First-principles data

- rhombohedral manganese cobalt silicide MnCo₃Si₄ (space group R3, rhombohedral): r²SCAN luminous transmittance in daylight (10 nm film) 25.3 %, −ε′/ε″ (555 nm) 0.00, optical reflectivity at a wavelength of 555 nm 45 %, reflectance difference between polarizations at 555 nm 2 points
- orthorhombic intermetallic Cr₅Ga (space group Cmmm, orthorhombic): r²SCAN luminous transmittance in daylight (10 nm film) 23 %, −ε′/ε″ (633 nm) 0.00, optical reflectivity at a wavelength of 633 nm 50 %, reflectance difference between polarizations at 633 nm 5 points, mean imaginary relative permittivity ε″ due to interband transitions in the 800–2500 nm range 29.0, spectrally averaged (700–1350 nm) volume-normalised absorption of a small nanosphere in water 3.2 μm² per μm³
- monoclinic As₃GeInZn (space group Cm, monoclinic): r2SCAN+rVV10 luminous transmittance in daylight (10 nm film) 37 %, −ε′/ε″ (633 nm) 0.00, optical reflectivity at a wavelength of 633 nm 38 %, reflectance difference between polarizations at 633 nm 6 points
- CaNi4O6 (space group Cmcm): r²SCAN luminous transmittance in daylight (10 nm film) 53 %, −ε′/ε″ (633 nm) 0.00, optical reflectivity at a wavelength of 633 nm 28 %, reflectance difference between polarizations at 633 nm 5 points, mean imaginary relative permittivity ε″ due to interband transitions in the 800–2500 nm range 9.9, spectrally averaged (700–1350 nm) volume-normalised absorption of a small nanosphere in water 8.6 μm² per μm³
- cubic ordered InSb₀.₂₅As₀.₇₅ (space group P-43m, cubic): r2SCAN+rVV10 luminous transmittance in daylight (10 nm film) 36 %, −ε′/ε″ (633 nm) 0.00, optical reflectivity at a wavelength of 633 nm 41 %, reflectance difference between polarizations at 633 nm 0 points, a* minus b* in the CIE L*a*b* colour space -1.2
- tetragonal ruthenium niobium oxide RuNbO₄ (space group I4₁md, tetragonal): r²SCAN luminous transmittance in daylight (10 nm film) 54 %, −ε′/ε″ (633 nm) 0.00, optical reflectivity at a wavelength of 633 nm 31 %, reflectance difference between polarizations at 633 nm 2 points, mean imaginary relative permittivity ε″ due to interband transitions in the 800–2500 nm range 7.6, spectrally averaged (700–1350 nm) volume-normalised absorption of a small nanosphere in water 5.4 μm² per μm³
- rhombohedral BaO₆Sb₃ (space group R-3, rhombohedral): r²SCAN luminous transmittance in daylight (10 nm film) 85 %, −ε′/ε″ (633 nm) 0.00, optical reflectivity at a wavelength of 633 nm 14 %, reflectance difference between polarizations at 633 nm 6 points
- Ag2CuSbSe4 (space group I-4): r²SCAN luminous transmittance in daylight (10 nm film) 58 %, −ε′/ε″ (633 nm) 0.00, optical reflectivity at a wavelength of 633 nm 25 %, reflectance difference between polarizations at 633 nm 4 points, a* minus b* in the CIE L*a*b* colour space 9.5
- tetragonal lanthanum bismuth nitride La₂BiN (space group P4/nmm, tetragonal): r²SCAN luminous transmittance in daylight (10 nm film) 39 %, −ε′/ε″ (633 nm) 0.00, optical reflectivity at a wavelength of 633 nm 36 %, reflectance difference between polarizations at 633 nm 4 points
- Bi10Te3 (space group R-3m): r²SCAN luminous transmittance in daylight (10 nm film) 8 %, −ε′/ε″ (633 nm) 0.00, optical reflectivity at a wavelength of 633 nm 65 %, reflectance difference between polarizations at 633 nm 4 points, mean imaginary relative permittivity ε″ due to interband transitions in the 800–2500 nm range 36.9, spectrally averaged (700–1350 nm) volume-normalised absorption of a small nanosphere in water 2.5 μm² per μm³
- hexagonal vanadium aluminum boride V₂AlB₆ (space group P6/mmm, hexagonal): r²SCAN luminous transmittance in daylight (10 nm film) 19 %, optical reflectivity at a wavelength of 800 nm 57 %, reflectance difference between polarizations at 800 nm 4 points
- trigonal bismuth telluride Bi₂Te (space group P-3m1, trigonal): r2SCAN+rVV10 luminous transmittance in daylight (10 nm film) 8 %, −ε′/ε″ (633 nm) 0.00, optical reflectivity at a wavelength of 633 nm 67 %, reflectance difference between polarizations at 633 nm 1 points, mean imaginary relative permittivity ε″ due to interband transitions in the 800–2500 nm range 39.0, spectrally averaged (700–1350 nm) volume-normalised absorption of a small nanosphere in water 2.4 μm² per μm³
- monoclinic ordered SnTe₀.₅Se₀.₅ (space group Pm, monoclinic): r2SCAN+rVV10 luminous transmittance in daylight (10 nm film) 13 %, −ε′/ε″ (633 nm) 0.00, optical reflectivity at a wavelength of 633 nm 64 %, reflectance difference between polarizations at 633 nm 6 points, mean imaginary relative permittivity ε″ due to interband transitions in the 800–2500 nm range 22.0, spectrally averaged (700–1350 nm) volume-normalised absorption of a small nanosphere in water 2.0 μm² per μm³
- rhombohedral strontium bismuth oxide SrBi₃O₆ (space group R-3, rhombohedral): r2SCAN+rVV10 luminous transmittance in daylight (10 nm film) 79 %, −ε′/ε″ (633 nm) 0.00, optical reflectivity at a wavelength of 633 nm 18 %, reflectance difference between polarizations at 633 nm 2 points
- monoclinic copper zirconium telluride Cu₂ZrTe₃ (space group C2/m, monoclinic): r2SCAN+rVV10 luminous transmittance in daylight (10 nm film) 33 %, −ε′/ε″ (633 nm) 0.00, optical reflectivity at a wavelength of 633 nm 40 %, reflectance difference between polarizations at 633 nm 3 points
- monoclinic Cu₂HgSe₃SnTe (space group Cm, monoclinic): r2SCAN+rVV10 luminous transmittance in daylight (10 nm film) 50 %, −ε′/ε″ (633 nm) 0.00, optical reflectivity at a wavelength of 633 nm 30 %, reflectance difference between polarizations at 633 nm 2 points, a* minus b* in the CIE L*a*b* colour space -2.5
- orthorhombic intermetallic YScZn (space group Pnma, orthorhombic): r2SCAN+rVV10 luminous transmittance in daylight (10 nm film) 28 %, −ε′/ε″ (633 nm) 0.06, optical reflectivity at a wavelength of 633 nm 53 %, reflectance difference between polarizations at 633 nm 10 points
- PdSe2 (space group C2/c): r2SCAN+rVV10 luminous transmittance in daylight (10 nm film) 17 %, −ε′/ε″ (633 nm) 0.00, optical reflectivity at a wavelength of 633 nm 54 %, reflectance difference between polarizations at 633 nm 6 points
- orthorhombic barium indium oxide Ba₄InO (space group Cmcm, orthorhombic): r²SCAN luminous transmittance in daylight (10 nm film) 43 %, −ε′/ε″ (633 nm) 0.08, optical reflectivity at a wavelength of 633 nm 45 %, reflectance difference between polarizations at 633 nm 3 points
- tetragonal CuMnO₃SSr₂ (space group P4/nmm, tetragonal): r²SCAN luminous transmittance in daylight (10 nm film) 84 %, −ε′/ε″ (633 nm) 0.00, optical reflectivity at a wavelength of 633 nm 16 %, reflectance difference between polarizations at 633 nm 0 points, mean imaginary relative permittivity ε″ due to interband transitions in the 800–2500 nm range 2.5, spectrally averaged (700–1350 nm) volume-normalised absorption of a small nanosphere in water 4.3 μm² per μm³
- CaIn2Bi2 (space group P63/mmc): r²SCAN luminous transmittance in daylight (10 nm film) 19 %, −ε′/ε″ (633 nm) 0.00, optical reflectivity at a wavelength of 633 nm 48 %, reflectance difference between polarizations at 633 nm 3 points, mean imaginary relative permittivity ε″ due to interband transitions in the 800–2500 nm range 4.2, spectrally averaged (700–1350 nm) volume-normalised absorption of a small nanosphere in water 1.54 μm² per μm³
- orthorhombic Ag₂GeHgO₄ (space group Fmm2, orthorhombic): r²SCAN luminous transmittance in daylight (10 nm film) 81 %, −ε′/ε″ (633 nm) 0.00, optical reflectivity at a wavelength of 633 nm 15 %, reflectance difference between polarizations at 633 nm 1 points, a* minus b* in the CIE L*a*b* colour space 1.7
- monoclinic copper tin antimonide CuSn₂Sb₃ (space group Cc, monoclinic): r2SCAN+rVV10 luminous transmittance in daylight (10 nm film) 27 %, −ε′/ε″ (1064 nm) 0.00, optical reflectivity at a wavelength of 1064 nm 51 %, reflectance difference between polarizations at 1064 nm 2 points
- cubic strontium iridium oxide Sr₄Ir₆O₁₉ (space group I23, cubic): r²SCAN luminous transmittance in daylight (10 nm film) 88 %, −ε′/ε″ (633 nm) 0.78, optical reflectivity at a wavelength of 633 nm 45 %, reflectance difference between polarizations at 633 nm 0 points, mean imaginary relative permittivity ε″ due to interband transitions in the 800–2500 nm range 21.8, spectrally averaged (700–1350 nm) volume-normalised absorption of a small nanosphere in water 17.1 μm² per μm³